compound	space group	method	remark	ΔH_f [eV per atom]
Ca3Cu7Zn2	R-3m	DFT-LDA	doubtful: it includes the strain energy of another functional's geometry	-0.15
Sc3Sn3Si2	P-62m	PET-OMAD-S (machine-learned potential)	-	-0.54
TaW3N4	P-6m2	DFT-LDA	doubtful: it includes the strain energy of another functional's geometry	-0.98
CaIr2B2	Fddd	DFT (PBEsol)	-	-0.66